Calculated properties

With PBE0-D3(BJ), we obtain for the gas-phase reaction ZrCl4(thf) → ZrCl4 + THF (thf: tetrahydrofuran) a Zr-O distance to the leaving ligand in the reactant of 2.312 Å, a total Wiberg-Mayer bond order to the leaving ligand of 0.29, a relaxed force constant of the bond that breaks of 80 N/m, a Bader charge on the leaving ligand in the reactant of 0.06 e and an electronic dissociation energy to unrelaxed fragments of 127 kJ/mol.
With HSE06-D3(BJ) on r²SCAN+rVV10 geometries, we obtain for an isolated O2 molecule on a freestanding monolayer of hexagonal BN with a four-atom nanopore (one nitrogen atom and its three neighbors missing) whose 6 rim atoms are replaced by oxygen (at the transition state for permeation) a net spin moment of 2 μB and a computed gap between the filled and empty levels at Γ (in a periodic sheet of 68 atoms) of 5.01 eV.
With r²SCAN with half a core hole, we obtain for an O atom (neighbours Ga at 1.79 Å (which has 4 O), Zn at 1.93 Å (4 O), Zn at 1.94 Å (4 O)) in amorphous InGaZnO4 (non-defective cell, melt-quench realization 8, spectrum broadened by 1 eV, photon energies calibrated using the experimental ZnO peak) (remark: such values missed their lab check; a learned potential made the glass) an onset of the O K-edge absorption (where the cross-section reaches 0.25 Mb) of 532.42 eV, a centroid of the O K-edge absorption (over 528 to 548 eV) of 538.99 eV, a peak energy of the O K-edge absorption (1st of 2 peaks) of 538.1 eV and a peak energy of the O K-edge absorption (2nd of 2 peaks) of 545.2 eV.
Calculations on the ionizing electron–BH2(CF3) collision in the gas phase that yields the BH2 cation, a neutral CF3 fragment and 2 free electrons with B2GP-PLYP-D3(BJ)//ωB97X-D3(BJ) (remark: not checked against measurements) yield a thermochemical threshold energy at 0 K of 12.52 eV.
Calculations on trimethylaluminium adsorbed on bare Co(0001) (0.84 nm² cell) with optB88-vdW//r²SCAN+rVV10 (remark: not checked against measurements; a lower, reacted state exists; the adsorbed molecule has a nearly broken bond) yield a molecular adsorption energy (negative if bound) of -1.27 eV.
Calculations on an O atom (bonded to 3 In; 3.10 Å from the defect) at interstitial H (charge -1; as H on metal; nearest metals Ga at 1.6 Å, In at 2.2 Å, Ga at 3.0 Å, Zn at 3.0 Å and Ga at 3.3 Å) in amorphous phase of In-Ga-Zn-O with 2:3:1 cation stoichiometry with LAK on r²SCAN geometries (remark: such values missed their lab check; a learned potential made the glass; usually not the lowest form at this charge; includes a lasting rearrangement of the glass) yield a quadrupole coupling C_Q of ¹⁷O of 5.80 MHz.
With r2SCAN, we obtain for the bcc Mo(110) / about 10 Å of melt-quenched Ta2ON / bcc Mo(110) junction (the lowest in energy of 3 small samples, listed from the bottom up, close-packed rows parallel) (remark: a learned potential made the glass; the film is partly ordered) a net Bader charge per area of the lower Mo of -2.2 e/nm², a net Bader charge per area of the Ta2ON of -0.4 e/nm² and a net Bader charge per area of the upper Mo of 2.6 e/nm².
With r²SCAN+rVV10, we obtain for the reaction [C6H15O3Si]* + MoO2Cl2 → Cl* + [C6H15O3Si]MoO2Cl* at a full inhibitor layer of trimethoxy(propyl)silane (bound by Si(nPr)(OMe)3 → SiC6H15O3* + ½ H2; 1.9 per nm²) on clean (0001) surface of ruthenium (in-plane cell area 1.57 nm²) (remark: not checked against measurements; other bonds change too) a reaction energy (from the separated reactants to the adsorbed products) of -1.44 eV.
Calculations on the gas-phase EI fragmentation pathway SeH(SiH3) + e⁻ → Se(SiH3) + H⁺ + 2e⁻ with CCSD(T)//ωB97X-D3(BJ) (remark: not checked against measurements) yield a thermochemical threshold energy at 0 K of 16.87 eV.
With r2SCAN, we obtain for Al in Fm-3m (in shear on (110) along [1-10], other stresses relaxed) a strain energy (at 1.4% shear strain) of 0.4 meV/atom, a strain energy (at 3.5% shear strain) of 2.3 meV/atom, a strain energy (at 7% shear strain) of 9.3 meV/atom, a strain energy (at 10.5% shear strain) of 20.7 meV/atom, a strain energy (at 14% shear strain) of 35.9 meV/atom and a strain energy (at 17.5% shear strain) of 54.7 meV/atom.
Calculations on L10 PdZn in #123 with PBEsol + Boltzmann transport (remark: the same calculation in r2SCAN missed its lab check) yield a phonon-limited resistivity at 373 K (along a) of 5.97 μΩ cm, a phonon-limited resistivity at 373 K (along c) of 3.14 μΩ cm and a phonon-limited resistivity at 373 K (averaged over directions) of 4.59 μΩ cm.
With r2SCAN, we obtain for an O atom (bonded to 3 In at 2.05 to 2.11 Å) in amorphous phase of In-Ga-Zn-O with 3:1:1 cation stoichiometry (defect-free, melt-quenched sample 1) (remark: such values missed their lab check; a learned potential made the glass) a quadrupole coupling C_Q of ¹⁷O of 6.08 MHz and a field-gradient asymmetry η of 0.12.